Calculated properties

formula, space group, case, functional, remark, result
TiV2C2, Immm, "(010) surface, 4.0 Å film", r²SCAN, -, density of states within about 0.2 eV of the Fermi energy 0.749 states/eV per atom
EuGa4, I4/mmm, -, PBEsol, -, density of states within about 0.2 eV of the Fermi energy 0.372 states/eV per atom; spin polarisation in the vicinity of the Fermi level 45.50 %; largest single-site spin moment (m_max) 6.820 Bohr magnetons
MgAgZn2, I-4m2, "(100) surface, 8.2 Å film", MGGAC, -, density of states within about 0.2 eV of the Fermi energy 0.312 states/eV per atom
Th2Pd2In, P4/mbm, "(100) slab, thickness t = 7.8 Å", HSE03, -, density of states within about 0.2 eV of the Fermi energy 0.626 states/eV per atom
La2Zn2In, P4/mbm, "(100) surface, 7.2 Å film", r2SCAN+SOC, -, density of states within about 0.2 eV of the Fermi energy 0.962 states/eV per atom
HfNb2Si2, P4/mbm, -, PBEsol, -, density of states within about 0.2 eV of the Fermi energy 0.222 states/eV per atom
Rh5Ni, -, "(110) thin film, ~8 Å slab cut parallel to {100} of the cubic parent structure, with Co occupying the outermost Ni sites", PBEsol, -, density of states within about 0.2 eV of the Fermi energy 1.839 states/eV per atom; spin polarisation in the vicinity of the Fermi level -7.27 %; largest single-site spin moment (m_max) 1.884 Bohr magnetons
Ti2MoGe2Si4, C222, -, HSE06, -, density of states within about 0.2 eV of the Fermi energy 0.231 states/eV per atom
YSc2Ir3, P4/mmm, "(110) slab, thickness t = 9.1 Å", r²SCAN, -, density of states within about 0.2 eV of the Fermi energy 0.518 states/eV per atom
IrRhAl4, C2/m, "(010) slab, thickness t = 5.4 Å", optB88-vdW, doubtful, density of states within about 0.2 eV of the Fermi energy 0.618 states/eV per atom
Fe2B, I4/mcm, "(100) slab, thickness t = 7.5 Å", r²SCAN, -, density of states within about 0.2 eV of the Fermi energy 0.495 states/eV per atom; spin polarisation in the vicinity of the Fermi level -51.61 %; largest single-site spin moment (m_max) 2.873 Bohr magnetons
TiCoNiGa, F-43m, "(110) surface, 8.2 Å film", r²SCAN, -, density of states within about 0.2 eV of the Fermi energy 0.452 states/eV per atom; spin polarisation in the vicinity of the Fermi level 19.79 %; largest single-site spin moment (m_max) 1.235 Bohr magnetons
Ba3Au, R-3m, -, MVS, -, density of states within about 0.2 eV of the Fermi energy 1.145 states/eV per atom; mean Fermi speed 2.501 10⁵ m/s
ZrTiN, C2/m, "(001) slab, thickness t = 4.9 Å", PBEsol, -, density of states within about 0.2 eV of the Fermi energy 1.142 states/eV per atom
CoNi3, P-6m2, "(11-20) surface, 4.9 Å film", HSEsol, "doubtful: the cells may be in different spin or electronic states, so their differences needn't come from the stated change", density of states within about 0.2 eV of the Fermi energy 0.297 states/eV per atom; spin polarisation in the vicinity of the Fermi level -14.01 %; largest single-site spin moment (m_max) 2.152 Bohr magnetons
ZrNiAuAl, P-3m1, "(11-20) slab, thickness t = 10.6 Å", r2SCAN+rVV10, -, density of states within about 0.2 eV of the Fermi energy 0.569 states/eV per atom
Ti6Al2C, Fm-3m, "(111) slab, thickness t = 14.1 Å", r²SCAN, -, density of states within about 0.2 eV of the Fermi energy 0.811 states/eV per atom; spin polarisation in the vicinity of the Fermi level -34.21 %; largest single-site spin moment (m_max) 0.791 Bohr magnetons
Zr2ZnAl, -, "(100) thin film, thickness ≈ 11 Å, indexed as {110} in the underlying tetragonal cell", HSE06, -, density of states within about 0.2 eV of the Fermi energy 0.738 states/eV per atom
Y3PdAl3Si2, -, "(10-10) thin film, about 12 Å thick, orientation given in the ordered crystal's axes, with lanthanum in place of the outermost yttrium", vdW-DF3-opt2, -, density of states within about 0.2 eV of the Fermi energy 0.326 states/eV per atom
IrNi2, I4/mmm, -, rev-vdW-DF2, -, density of states within about 0.2 eV of the Fermi energy 1.716 states/eV per atom; mean Fermi speed 2.983 10⁵ m/s
Ir2Cu3Al3, P3m1, "(11-20) slab, thickness t = 4.2 Å", HSE06, -, density of states within about 0.2 eV of the Fermi energy 0.339 states/eV per atom
Ti4RhCo, P4/mmm, -, HISS, -, density of states within about 0.2 eV of the Fermi energy 0.439 states/eV per atom; spin polarisation in the vicinity of the Fermi level 14.75 %; largest single-site spin moment (m_max) 1.667 Bohr magnetons
FePt8, -, "(100) thin film, ~8 Å thick ({110} of the parent cubic lattice)", HSE06, -, density of states within about 0.2 eV of the Fermi energy 0.507 states/eV per atom; spin polarisation in the vicinity of the Fermi level -12.03 %; largest single-site spin moment (m_max) 3.798 Bohr magnetons
Zn2InAl2, I4/mmm, -, r2SCAN+SOC, -, density of states within about 0.2 eV of the Fermi energy 0.241 states/eV per atom